Computed values

Q: What does r2SCAN give for In2Sc3N5 (C2/m)?
A: The average bond length from N to its 6 closest atoms is 2.283 Å.